LDA predicts that a neutral tellurium monovacancy (site 3 of 7) in monoclinic WMo₃STe₇ [#8] (24-atom host supercell, chemical potentials taken from the elemental phases) (remark: doubtful: it includes the strain energy of another functional's geometry) has a formation energy of 3.4 eV. MACE-MPA-0 (machine-learned potential) gives a neutral Xe interstitial in CsCaN3O6 [R3] (44-atom cell, from the pure elements) a formation energy of 2.4 eV. r²SCAN+SOC gives neutral interstitial magnesium in trigonal MgZn₃Se₃Te [#156] (32-atom host supercell, chemical potentials taken from the elemental phases) (remark: doubtful: it includes the strain energy of another functional's geometry) a formation energy of 0.9 eV. PBEsol gives a neutral tellurium monovacancy (site 5 of 6) in monoclinic Mg₃Cd₂HgTe₆ [#8] (36-atom host supercell, chemical potentials taken from the elemental phases) a formation energy of 2.2 eV. PBEsol predicts that neutral zirconium on the antimony site (4-fold site) in tetragonal Zr₃Pt₄Sb₄ [#121] (33-atom host supercell, chemical potentials taken from the elemental phases) has a formation energy of 1.9 eV. rVV10 predicts that neutral interstitial nitrogen in monoclinic CaB₂N₄H₁₆ [#12] (69-atom host supercell, chemical potentials taken from the elemental phases) has a formation energy of 0.9 eV. AM05 gives a neutral sulfur monovacancy (site 7 of 7) in monoclinic Pb₄Sn₄S₇Se [#6] (32-atom host supercell, chemical potentials taken from the elemental phases) (remark: doubtful: it includes the strain energy of another functional's geometry) a formation energy of 2.0 eV. PBEsol gives a neutral P-on-Mn antisite in MnPdP [P31m] (27-atom cell, from the pure elements) a formation energy of 2.1 eV. N12 predicts that a neutral rhodium monovacancy in tetragonal MgY₂Rh [#123] (32-atom host supercell, chemical potentials taken from the elemental phases) (remark: doubtful: it includes the strain energy of another functional's geometry) has a formation energy of 2.0 eV. PBEsol predicts that a neutral Ga vacancy (site 6 of 7) in Ga7P2As2Sb3 [Cm] (42-atom cell, from the pure elements) (remark: doubtful) has a formation energy of 1.6 eV. PBEsol predicts that a neutral Li vacancy in LiSc2NbN4 [Fmm2] (32-atom cell, from the pure elements) has a formation energy of 3.6 eV. HSE06 predicts that a neutral sulfur monovacancy (5-fold site) in monoclinic Sn₂Ge₃S₂Se₃ [#8] (50-atom host supercell, chemical potentials taken from the elemental phases) (remark: doubtful: it includes the strain energy of another functional's geometry) has a formation energy of 1.7 eV.